First-principles data

the Si(OCH3)3(CH2CHCH3)···Si(OH)(OSiH3)3 product complex formed from Si(OCH3)3(CH2CH2CH3) and Si(O)(OSiH3)3 in the gas phase (doublet; second reactant: a molecular model of a non-bridging oxygen, which is an Si-O radical; surface modeled: silica) was studied in ωB97X-D3(BJ), where its entropy at 298 K and 1 bar relative to the separated reactants equals -217.4 J/(mol K), its total Hirshfeld charge on the first reactant's atoms equals 0.32 e and its net spin population on the first reactant's atoms equals 0.99.

the CuCl···HCOOH precursor complex on the gas-phase protolysis pathway to Cu(HCOO) + HCl (singlet spin state) was studied in ωB97X-D3(BJ), where its entropy at 298 K and 1 bar relative to the separated reactants equals -141.2 J/(mol K) and its total Hirshfeld charge on the first reactant's atoms equals -0.17 e.

the product complex of the gas-phase oxygen transfer RhCl(PF3) + N2O → RhOCl(PF3) + N2 (multiplicity = 3) was studied in ωB97X-D3(BJ), where its entropy at 298 K and 1 bar relative to the separated reactants equals -131.2 J/(mol K), its Rh-N distance (additional bond between the two reactants) equals 2.19 Å, its Rh-N Mayer bond order (additional bond between the two reactants) equals 0.26, its total Hirshfeld charge on the first reactant's atoms equals 0.14 e and its net spin population on the first reactant's atoms equals 0.99.

the reactant complex of the gas-phase oxidative addition MoCp(CO)(NO) + HCl → MoHCpCl(CO)(NO) (singlet spin state) was studied in ωB97X-D3(BJ) (ωB97X-V for some structures), where its entropy at 298 K and 1 bar relative to the separated reactants equals -134.5 J/(mol K).

Within ωB97X-D3(BJ), the reactant complex of the gas-phase reaction HfCp2Cl2 + SiH(OSiH3)3 → HfHCp2Cl + SiCl(OSiH3)3 (singlet; second reactant: a molecular model of a hydride; surface modeled: silica) is found to have an entropy at 298 K and 1 bar relative to the separated reactants of -176.8 J/(mol K) and a total Hirshfeld charge on the first reactant's atoms of 0.12 e.

Within ωB97X-D3(BJ), an intermediate in the gas-phase ligand metathesis TaBr5 + AlH(CH3)2 → TaHBr4 + Al(CH3)2Br (in the singlet state, with the new bonds and those yet to be cleaved) is found to have an entropy at 298 K and 1 bar relative to the separated reactants of -173.5 J/(mol K), a Ta-Al distance (additional bond between the two reactants) of 3.14 Å, a Ta-Al Mayer bond order (additional bond between the two reactants) of 0.16 and a total Hirshfeld charge on the first reactant's atoms of 0.05 e.

Within ωB97X-D3(BJ), the pre-abstraction complex for WOCl4 + SiH3 → WOCl3 + SiH3Cl (gas phase) (spin-1/2 state) is found to have an entropy at 298 K and 1 bar relative to the separated reactants of -134.6 J/(mol K), a W-Si distance (additional bond between the two reactants) of 3.49 Å, a W-Si Mayer bond order (additional bond between the two reactants) of 0.14, a W-H distance (additional bond between the two reactants) of 2.33 Å, a W-H Mayer bond order (additional bond between the two reactants) of 0.16 and a total Hirshfeld charge on the first reactant's atoms of -0.03 e.

Within ωB97X-D3(BJ), the reactant complex of the gas-phase protolysis Cu(iPr-amd) + HCOOH → Cu(HCOO) + HiPr-amd (singlet; HiPr-amd: N,N'-diisopropylacetamidine, iPr-amd: N,N'-diisopropylacetamidinate) is found to have an entropy at 298 K and 1 bar relative to the separated reactants of -173.7 J/(mol K) and a total Hirshfeld charge on the first reactant's atoms of -0.15 e.

Within ωB97X-D3(BJ), the entrance-channel complex of SiCl(CH3)3(g) + Si(OOH)(OSiH3)3(g) → Si(CH3)3(OOSi(OSiH3)3)(g) + HCl(g) (singlet; second reactant: a molecular model of a hydroperoxide; surface modeled: silica) is found to have an entropy at 298 K and 1 bar relative to the separated reactants of -179.7 J/(mol K) and a total Hirshfeld charge on the first reactant's atoms of 0.08 e.

Within ωB97X-D3(BJ), an intermediate on the gas-phase potential energy surface for SiH3N(CH3)2 + SiHCl3 → SiH3SiCl3 + HN(CH3)2 (S = 0, reacting bonds present: only the original Si-N and the newly formed H-N) is found to have an entropy at 298 K and 1 bar relative to the separated reactants of -160.9 J/(mol K) and a total Hirshfeld charge on the first reactant's atoms of 0.47 e.

Within ωB97X-D3(BJ), the product complex of the gas-phase silylation Ir(MeCp)(chd) + SiH4 → Ir(SiH3)(chd) + MeCpH (singlet; MeCpH: 1-methylcyclopentadiene, chd: 1,3-cyclohexadiene) is found to have an entropy at 298 K and 1 bar relative to the separated reactants of -166.9 J/(mol K) and a total Hirshfeld charge on the first reactant's atoms of 0.11 e.

Within ωB97X-D3(BJ), an intermediate of the gas-phase oxidative addition Rh(acac)(CO) + CH4 → RhH(acac)(CH3)(CO) (singlet, with both the old and the new bonds; acac: acetylacetonate) is found to have an entropy at 298 K and 1 bar relative to the separated reactants of -128.1 J/(mol K) and a total Hirshfeld charge on the first reactant's atoms of -0.07 e.